According to r2SCAN-D4/SMD//B3LYP-D4, the aqueous cleavage of the Si-N bond of SiF3-NHSiH3 (a cluster model of silicon nitride) by water (helped by NH4⁺) (3 further explicit waters, etchant at 1 mol/L, associative path) (remark: this method missed its lab check; no saddle was found, so a constrained structure stands in for it) has a Gibbs free energy change at 25 °C on going from the separated reactants to transition state 4 (breaking of the Si-N bond) of -2.8 kJ/mol.
According to r2SCAN-D4/SMD//B3LYP-D4, the cleavage of the Ge–Ge bond in GeH(OH)2-GeH3 (Ge cluster model) by F⁻ in aqueous solution (microsolvated by 3 extra waters, 1 mol/L etchant, associative route) (remark: this method missed its lab check) has a G_rel of the 4th TS (H transfer, 25 °C, zero at separated reactants) of 96.3 kJ/mol and a ΔG of the product complex vs. separated reactants (25 °C) of 21.6 kJ/mol.
At the DLPNO-CCSD(T)/CBS//B3LYP-D4 plus ωB97M-V/SMD solvation level, HF2⁻-mediated Si–Sn bond scission in the SiGeSn model cluster SiH2(OH)-SnH3 in water (3 more waters included explicitly, 1 mol dm⁻³ etchant, proceeds directly with no adduct) (remark: this method missed its lab check) shows a free energy of TS4 (2 hydrogen transfers) relative to the isolated reactants at 25 °C of 14.1 kJ/mol and a ΔG of the product complex vs. separated reactants (25 °C) of -88.1 kJ/mol.
According to ωB97M-V/SMD//B3LYP-D4, F⁻-induced Si–N bond scission in the SiCN model cluster Si(OH)3-NHSi(CH3)3 in water (microsolvated by 3 extra waters, 1 mol/L etchant, associative route) (remark: this method missed its lab check) has a Gibbs free energy change at 25 °C on going from the separated reactants to transition state 4 (breaking of the Si-N bond) of 41.4 kJ/mol and a ΔG of the product complex vs. separated reactants (25 °C) of 1.5 kJ/mol.